Calculated properties

Within r²SCAN+rVV10, Ag(110) [Fm-3m]/CaZrO3(001) [Pnma], lattice match 2 (remark: this method failed a lab check: work of separation) is found to have an ideal work of separation of 0.901 J/m2.

CdCN2(01-12) [R-3m] covered by HfO2(001) [P42/nmc], lattice match 2 was studied in r²SCAN+rVV10 with HSE06 band edges, where its barrier height for holes going from the film to the substrate equals -2.20 eV and its barrier height for electrons going from the substrate to the film equals 0.511 eV.